Simulation summary

DFT-PBEsol predicts that BaSrAg2Au2Sn2Se8 in P2 (-2% biaxial strain in the (001) plane) has a strain energy E_s of 2.267 meV per atom and a half-trace of the in-plane stress tensor (compression negative) of -0.671 GPa.
DFT-PBEsol gives SiN2 in Pa-3 (+1.2% biaxial strain in the (001) plane) a strain energy E_s of 5.154 meV per atom and a half-trace of the in-plane stress tensor (compression negative) of 9.385 GPa.
PBEsol+D3(BJ) gives Bi2InO4F in C2/m (-0.8% biaxial strain in the (001) plane) a strain energy E_s of 1.131 meV per atom and a half-trace of the in-plane stress tensor (compression negative) of -1.681 GPa.
PET-MAD-S 1.6 (machine-learned potential) predicts that ordered Hg0.5Zn0.5Se in Cm (+1.5% uniaxial strain along [11-20]) has a strain energy E_s of 0.858 meV per atom and a stress along the uniaxial loading direction (positive for tension) of 0.709 GPa.
PET-OMat-S (machine-learned potential) gives antiferroelectric PbZrO3 (+2% biaxial strain in the (001) plane) a strain energy E_s of 6.837 meV per atom and a half-trace of the in-plane stress tensor (compression negative) of 3.444 GPa.
DFT-PBEsol predicts that Ge2SeTe in Cm (-1.5% biaxial strain in the (001) plane) has a strain energy E_s of 2.906 meV per atom and a half-trace of the in-plane stress tensor (compression negative) of -1.264 GPa.
AM05 predicts that HfWO5 in C2/m (-0.5% uniaxial strain along [001]) has a strain energy E_s of 0.192 meV per atom and a stress along the uniaxial loading direction (positive for tension) of -0.750 GPa.
DFT-PBEsol gives Mg5Pd4Pt in P4/mmm (+2.25% shear strain between [100] and [001]) a strain energy E_s of 1.881 meV per atom and a shear stress component of 1.740 GPa.
r2SCAN+D4 gives In4Te2SeS in R3m (+2.25% biaxial strain in the (0001) plane, other dimensions held) a strain energy E_s of 7.953 meV per atom and a half-trace of the in-plane stress tensor (compression negative) of 1.690 GPa.
rev-vdW-DF2 gives LiCdI3 in C2/m (-1.6% uniaxial strain along [100]) a strain energy E_s of 0.557 meV per atom and a stress along the uniaxial loading direction (positive for tension) of -0.304 GPa.
rev-vdW-DF2 gives Ge6SnTe8 in R-3 (+2.25% shear strain between [11-20] and [0001]) a strain energy E_s of 0.245 meV per atom and a shear stress component of 0.120 GPa.
PET-OMAD-S (machine-learned potential) gives YNiGe2 in Cmcm (+3% biaxial strain in the (010) plane) a strain energy E_s of 10.83 meV per atom and a half-trace of the in-plane stress tensor (compression negative) of 3.408 GPa.
MACE-MPA-0 (machine-learned potential) predicts that Heusler TiCo2Sn (+3% biaxial strain in the (110) plane) has a strain energy E_s of 19.30 meV per atom and a half-trace of the in-plane stress tensor (compression negative) of 6.958 GPa.
PET-MAD-S 1.6 (machine-learned potential) predicts that V8Ga4BC3 in R3m (+1.6% biaxial strain in the (0001) plane) has a strain energy E_s of 4.986 meV per atom and a half-trace of the in-plane stress tensor (compression negative) of 4.013 GPa.
DFT-r2SCAN gives GaB2As3 in P6_3mc (+1% biaxial strain in the (0001) plane, other dimensions held) a strain energy E_s of 2.646 meV per atom and a half-trace of the in-plane stress tensor (compression negative) of 2.561 GPa.
DFT-PBEsol predicts that zircon-type LuVO4 (-1% uniaxial strain along [110]) has a strain energy E_s of 0.316 meV per atom and a stress along the uniaxial loading direction (positive for tension) of -0.766 GPa.
EAM (force field) predicts that PdAu2 in C2/m (-2.4% uniaxial strain along [010]) has a strain energy E_s of 1.586 meV per atom and a stress along the uniaxial loading direction (positive for tension) of -1.256 GPa.
PET-OMat-S (machine-learned potential) gives Sc2TiZnN in P4/mmm (-4.5% uniaxial strain along [001]) a strain energy E_s of 23.57 meV per atom and a stress along the uniaxial loading direction (positive for tension) of -10.36 GPa.
PET-OMAD-S (machine-learned potential) gives AlGa2N3 in Cmc2_1 (-4.5% uniaxial strain along [001]) a strain energy E_s of 22.91 meV per atom and a stress along the uniaxial loading direction (positive for tension) of -14.13 GPa.
DFT-PBEsol gives Cd3Zn5Se4Te4 in R3m (-2.25% uniaxial strain along [0001]) a strain energy E_s of 3.345 meV per atom and a stress along the uniaxial loading direction (positive for tension) of -1.652 GPa.
PET-OMat-S (machine-learned potential) predicts that Cs2RuCl5Br in I4mm (+0.75% uniaxial strain along [100]) has a strain energy E_s of 0.081 meV per atom and a stress along the uniaxial loading direction (positive for tension) of 0.099 GPa.
PET-OMat-S (machine-learned potential) predicts that Y2SnC in P63/mmc (-2.4% uniaxial strain along [11-20]) has a strain energy E_s of 5.612 meV per atom and a stress along the uniaxial loading direction (positive for tension) of -3.310 GPa.
SevenNet-l3i5 (machine-learned potential) predicts that Sn6Ge5Si in P3m1 (-1.6% biaxial strain in the (0001) plane) has a strain energy E_s of 3.300 meV per atom and a half-trace of the in-plane stress tensor (compression negative) of -1.127 GPa.
AM05 predicts that 2H-SrNiO3 (+2.4% biaxial strain in the (11-20) plane) has a strain energy E_s of 9.553 meV per atom and a half-trace of the in-plane stress tensor (compression negative) of 5.208 GPa.
GFN1-xTB (tight binding) gives Ga3Al4P6As in R3m (+3.6% biaxial strain in the (0001) plane) a strain energy E_s of 24.21 meV per atom and a half-trace of the in-plane stress tensor (compression negative) of 4.607 GPa.
DFT-PBEsol gives B2AsBi in R3m (+2% uniaxial strain along [11-20]) a strain energy E_s of 3.999 meV per atom and a stress along the uniaxial loading direction (positive for tension) of 3.642 GPa.
PET-OMAD-S (machine-learned potential) gives InGa5B2P8 in R3m (+0.8% uniaxial strain along [0001]) a strain energy E_s of 0.682 meV per atom and a stress along the uniaxial loading direction (positive for tension) of 1.442 GPa.
PET-MAD-S 1.6 (machine-learned potential) gives fluorite-type PtSn2 (+4.5% shear strain between [110] and [001]) a strain energy E_s of 2.397 meV per atom and a shear stress component of 0.781 GPa.
DFT-PBEsol gives Pt3O4 in Pm-3n (-1.5% uniaxial strain along [001]) a strain energy E_s of 1.889 meV per atom and a stress along the uniaxial loading direction (positive for tension) of -3.122 GPa.
DFT-PBEsol predicts that InAlS3 in R3c (+1% biaxial strain in the (0001) plane) has a strain energy E_s of 2.125 meV per atom and a half-trace of the in-plane stress tensor (compression negative) of 1.807 GPa.
SOGGA gives Cu2InGa4 in C2/m (-1.5% biaxial strain in the (100) plane) (remark: doubtful) a strain energy E_s of 2.880 meV per atom.
EAM (force field) gives TiCo6Al6 in Immm (+2% biaxial strain in the (001) plane) (remark: doubtful: it relaxed to a cell whose proportions differ from the given one's by over 8%) a strain energy E_s of 4.474 meV per atom and a half-trace of the in-plane stress tensor (compression negative) of 2.396 GPa.